Simulation summary

crystal, space group, method, mean free path of electrons at 300 K [nm]
BaAu2H2, P-6m2, "phonons alone in PBEsol, at 300 K", 9.4
strontium digallide, No. 191, "phonons alone in PBEsol, at 300 K", 6.8